Task: estimate the r2SCAN result for NbTaZnBa3O9 (space group P3m1, No. 156) (remark: doubtful).
Answer: hole mass (harmonic mean over directions) 1.223 m_e

Task: estimate the rev-vdW-DF2 result for La2GeI2 (space group R-3m, No. 166) (remark: doubtful).
Answer: hole mass (harmonic mean over directions) 0.420 m_e